Computed values

zircon-type YbVO$_4$, (1 1 0) facet, d$_{slab}$ = 9.9 Å by MS-PBEl (remark: doubtful; 4f levels left out) -> E$_{vac}$ − E$_{CBM}$ 4.72 eV
Li2CaI4 in C2/m, (110) surface, 4.3 Å film by hybrid DFT (HSE06) -> E$_{vac}$ − E$_{CBM}$ 2.34 eV